r2SCAN meta-GGA run on Li3Ca2PN4 (P21/m), (201) surface finished: γ_surf = 0.91 J m-2
r2SCAN meta-GGA run on rosiaite-type PbSb2O6, (0001) slab (remark: may be polar) finished: γ_surf = 1.51 J m-2
r2SCAN+rVV10 run on Cs8(SH)4(SeH)3F (Pm, monoclinic), (112) slab, alt. termination (remark: perhaps lowered by a distortion) finished: γ_surf = 0.26 J m-2
r2SCAN meta-GGA run on W4B3 (C2/m, monoclinic), (20-1) slab finished: γ_surf = 2.97 J m-2
r2SCAN meta-GGA run on CuZnGaSe3 (Cm, monoclinic), (112) slab finished: γ_surf = 0.43 J m-2
r2SCAN+rVV10 run on ZnNiP2S6 (Cc), (010) surface finished: γ_surf = 0.64 J m-2
r2SCAN meta-GGA run on TbYSb2 (P4/mmm), (001) surface finished: γ_surf = 0.61 J m-2
r2SCAN meta-GGA run on CrB-type ZrAl (Cmcm), (041) surface finished: γ_surf = 1.95 J m-2
r2SCAN meta-GGA run on δ-Pd2Al3, (0001) slab finished: γ_surf = 1.61 J m-2
r2SCAN meta-GGA run on ordered In0.2Ga0.8N (I-4, tetragonal), (120) slab finished: γ_surf = 1.87 J m-2
r2SCAN meta-GGA run on CsAlO(TeO3) (Pna21), (011) surface (remark: may be polar) finished: γ_surf = 0.61 J m-2
r2SCAN meta-GGA run on Ni2In-type Co2Ge, (0001) slab finished: γ_surf = 1.15 J m-2
r2SCAN+rVV10 run on Li3La2As3 (P63/mcm), (11-21) surface finished: γ_surf = 0.69 J m-2
DFT (PBEsol) run on CsLuAu2Sb2 (P63/mmc, hexagonal), (0001) slab, alt. termination finished: γ_surf = 0.46 J m-2
r2SCAN meta-GGA run on ScAl7O12 (Pc, monoclinic), (010) slab finished: γ_surf = 2.06 J m-2
r2SCAN meta-GGA run on TlAlAs2 (I-42d, tetragonal), (100) slab finished: γ_surf = 0.59 J m-2
r2SCAN+rVV10 run on 1T-TiS2, (0001) slab finished: γ_surf = 0.18 J m-2
r2SCAN meta-GGA run on Ti2RuOs (Fm-3m, cubic), (221) slab finished: γ_surf = 3.20 J m-2
r2SCAN meta-GGA run on Ga19Sn5SbO40 (Cm, monoclinic), (001) slab finished: γ_surf = 1.25 J m-2
r2SCAN meta-GGA run on CsAg7Bi8F32 (P4/mmm, tetragonal), (101) slab finished: γ_surf = 0.27 J m-2
r2SCAN+rVV10 run on Ag8Hg3RhSn4Te8Se8 (C2, monoclinic), (110) slab finished: γ_surf = 0.38 J m-2
r2SCAN meta-GGA run on cubic spinel Zn2GeO4, (100) slab (remark: may be polar) finished: γ_surf = 1.82 J m-2
r2SCAN meta-GGA run on L10 PtCd, (110) slab finished: γ_surf = 1.29 J m-2
r2SCAN meta-GGA run on Ba2HfTaO6 (P4/mmm, tetragonal), (201) slab finished: γ_surf = 1.26 J m-2